Computed values

| Compound | Symmetry | Method | Remark | Enthalpy of mixing ΔH_mix from the R32 end members Au5Sb and Au5As [meV per atom] |
|---|---|---|---|---|
| Au10SbAs | R32, no. 155 | LAK | doubtful: it includes the strain energy of another functional's geometry | -0.088 |